Formula  Space group  Case  Theory  Lowest optical phonon frequency at Γ (imaginary shown as negative) [1/cm]
SnCu2BeSeS3  P1  at 10 GPa  r2SCAN meta-GGA  65.14